First-principles data

Within PBEsol, MnZn3O4 in #215 is found to have a net magnetic moment μ of 0.6 μB/atom.

CoPtAl2 in Pmc21 (on the lattice of CoCuAl2) was studied in HSE06, where its net magnetic moment μ equals 0.3 μB/atom.

Within PBEsol+SOC, CaRh2O6 in P-31m is found to have a net magnetic moment μ of 0.2 μB/atom.

YTiBr2Cl4 in #1 was studied in BEEF-vdW, where its net magnetic moment μ equals 0.1 μB/atom.

monoclinic wolframite-type CuWO4 (+3% biaxial strain in the (010) plane, other dimensions held) was studied in LDA (remark: not the ground state), where its net magnetic moment μ equals 0.1 μB/atom.

Within r2SCAN, antiperovskite Mn4N (+1.5% uniaxial strain along [001], other dimensions held) is found to have a net magnetic moment μ of 2.8 μB/atom. Experiment gives unstrained Mn4N (Pm-3m) a saturation moment per atom of 0.2 μB (0 K).

VGaF6 in #148 was studied in r2SCAN, where its net magnetic moment μ equals 0.2 μB/atom.

Within HSE06, Cs2MoF5 in P4/mmm (-0.75% biaxial strain in the (001) plane) (remark: not the ground state) is found to have a net magnetic moment μ of 0.4 μB/atom.

CuC2N2S2 in #2 was studied in rVV10 (remark: not the ground state), where its net magnetic moment μ equals 0.1 μB/atom.

NiCrF6 in #148 was studied in r2SCAN (remark: not the ground state), where its net magnetic moment μ equals 0.5 μB/atom.

NiCoS2 in #166 was studied in HSE06, where its net magnetic moment μ equals 0.2 μB/atom.

Within HSE06, NiSiO3 in R-3 (-1.5% uniaxial strain along [0001]) is found to have a net magnetic moment μ of 0.4 μB/atom.